DFT results

crystal; symmetry; theory; calculated minimum direct energy gap [eV]
Sr2O(CN2); R-3m; HSE06; 5.06